1. tetragonal Ba2 Ga1 Ir1 O2 (space group P4/nmm, #129): r²SCAN bulk modulus K 85 GPa
2. Li3TaO4 (space group Pmn21): r²SCAN bulk modulus K 64 GPa
3. LaB7C3N4 (space group P63/m): r²SCAN bulk modulus K 127 GPa
4. hexagonal C2 Ta1 W1 (space group P6_3/mmc, #194): r²SCAN bulk modulus K 363 GPa
5. orthorhombic Mg10 Mn3 O16 (space group Pmmm, #47): r²SCAN+U bulk modulus K 144 GPa
6. Cs16Li16Co7O28(BO3)F (space group P1): r²SCAN+U bulk modulus K 38 GPa
7. rhombohedral Cs4 O25 W6 Zn5 (space group R3, #146): r²SCAN bulk modulus K 13 GPa
8. orthorhombic Ga2 Mn1 Ni1 Rh2 (space group Immm, #71): r²SCAN bulk modulus K 185 GPa
9. triclinic Mn1 Si15 Ta48 (space group P1, #1): r²SCAN bulk modulus K 214 GPa
10. trigonal Be2 Mg3 Mo2 N6 (space group P-3m1, #164): r²SCAN bulk modulus K 242 GPa
11. tetragonal Al1 Pt8 (space group I4/mmm, #139): r²SCAN bulk modulus K 262 GPa
12. orthorhombic Cu2 Hf1 Ni1 (space group Pmmn, #59): r²SCAN bulk modulus K 165 GPa
13. rhombohedral strontium oxide (space group R-3m, #166): r²SCAN bulk modulus K 91 GPa [experimental value: SrO (rock salt, Fm-3m): bulk modulus = 89.26 GPa (single crystal, 298 K, isothermal, ultrasonic pulse)]
14. SrAgSF (space group P4/nmm): r²SCAN+rVV10 bulk modulus K 69 GPa
15. tetragonal C11 Ta3 Ti8 (space group I4/mmm, #139): r²SCAN bulk modulus K 283 GPa
16. orthorhombic cadmium germanium nitride (space group Pna2_1, #33): r²SCAN+rVV10 bulk modulus K 167 GPa